Calculated properties

HISS gives oxygen vacancy with incorporated hydrogen near the interface between amorphous Al<sub>2</sub>O<sub>3</sub> and the amorphous SiO<sub>2</sub> beneath it (d<sub>int</sub> = 5.2 Å (in a-Al<sub>2</sub>O<sub>3</sub>, from interface #1)) (remark: one site in one model; shallow levels aren't counted; the passivant doesn't stay bonded at the defect; includes a wider rearrangement of the stack; its depth differs with its charge) a stable charge with the Fermi level at the VBM of amorphous Al2O3 of 3 e and a stable charge with the Fermi level at the CBM of amorphous Al2O3 of -1 e.